First-principles data

Crystal  Symmetry  Case  Method  Remark  Result
ordered BaSn0.5Ge0.5  P2_1/m  neutral germanium monovacancy, 32-atom cell  hybrid DFT (HSE06)  -  density of states within about 0.4 eV of the Fermi level 0.378 states/eV per atom
Ba6PdAu2Ag  R3  neutral Pd interstitial, 30-atom cell  r2SCAN+SOC  -  density of states within about 0.4 eV of the Fermi level 0.654 states/eV per atom
ScIrCoB2  I-4m2  -  DFT (r2SCAN)  -  density of states within about 0.4 eV of the Fermi level 0.436 states/eV per atom
Nb2Mo2Co3  P3m1  -  hybrid DFT (HSE06)  doubtful  density of states within about 0.4 eV of the Fermi level 0.600 states/eV per atom; energy of mixing from Mo4Co3 and Nb4Co3 in the P6/mmm structure -18.43 meV/atom
AgGa7  Fm-3m  neutral native gallium interstitial, 32-atom cell  DFT-PBEsol  -  density of states within about 0.4 eV of the Fermi level 0.385 states/eV per atom
Cr5S8  C2/m  -  DFT (LDA)  not the ground state  density of states within about 0.4 eV of the Fermi level 0.432 states/eV per atom; spin polarisation near the Fermi level 90.84 %; largest spin moment on one atom 3.250 μB
BaPd6Si4  P-6m2  gallium dopant on a silicon site (8-fold site), 1 in 12  DFT (r2SCAN)  -  density of states within about 0.4 eV of the Fermi level 0.382 states/eV per atom
Y2AgCu4Ga3  C222  tin dopant on a gallium site (4-fold site), 1 in 9  hybrid DFT (HSE06)  -  density of states within about 0.4 eV of the Fermi level 0.429 states/eV per atom
Ta5Rh  Cmmm  -  r2SCAN+SOC  -  density of states within about 0.4 eV of the Fermi level 0.753 states/eV per atom
Zr2PtGa3  P63/mmc  neutral B interstitial, 36-atom cell  DFT-PBEsol  -  density of states within about 0.4 eV of the Fermi level 0.636 states/eV per atom
MoPt4  C2/m  zinc dopant on a platinum site, 1 in 24  DFT (r2SCAN)  -  density of states within about 0.4 eV of the Fermi level 0.743 states/eV per atom
PtPbAsO6  P312  neutral Pt interstitial, 27-atom cell  r2SCAN+rVV10  -  density of states within about 0.4 eV of the Fermi level 0.221 states/eV per atom
FeAl6  Cmcm  zirconium dopant on an aluminum site (site 2 of 3), 1 in 24  AM05  -  density of states within about 0.4 eV of the Fermi level 0.370 states/eV per atom
L10 NbIr  -  silver dopant on an iridium site, 1 in 16  TM  -  density of states within about 0.4 eV of the Fermi level 0.774 states/eV per atom
CaPtPdAl2  P4/nmm  -  OFR2  -  density of states within about 0.4 eV of the Fermi level 0.482 states/eV per atom
V4C3Si  P63/mmc  -  DFT (r2SCAN)  -  density of states within about 0.4 eV of the Fermi level 0.610 states/eV per atom